DFT results

compound	space group	case	method	N(E) within ~0.2 eV of E$_F$ [states/eV per atom]	energy difference ΔE with respect to the unstrained lattice [meV/atom]	mean biaxial stress (tension positive) [GPa]
MoN (molybdenum mononitride)	P6$_3$/mmc	+1.2% biaxial strain in the (10-10) plane	DFT (PBEsol)	0.387	7.076	9.397